Within PBE0-D3(BJ)//ωB97X-D3(BJ), the IrOCl3 + Cl⁻ channel of DEA to gaseous IrOCl4 (remark: not checked against measurements) is found to have a thermodynamic threshold (T = 0 K) of -2.01 eV.
Within PBE0-D3(BJ)//ωB97X-D3(BJ), gas-phase SiCl2(NH2)⁺ production via e⁻ + SiCl2(NH2)2 → SiCl2(NH2)⁺ + NH2 + 2e⁻ (remark: not checked against measurements) is found to have a thermodynamic threshold (T = 0 K) of 11.64 eV.
the gas-phase dissociative electron attachment e⁻ + RhCp(CO)(NMe3) → Rh(CO)(NMe3)⁻ + Cp was studied in ωB97M-V//ωB97X-D3(BJ) (remark: not checked against measurements), where its thermodynamic threshold (T = 0 K) equals 2.49 eV.
Within B2GP-PLYP-D3(BJ)//ωB97X-D3(BJ), the gas-phase dissociative ionization e⁻ + WO(NH2)2 → W(NH2)2⁺ + O + 2 e⁻ (remark: not checked against measurements) is found to have a thermodynamic threshold (T = 0 K) of 14.71 eV.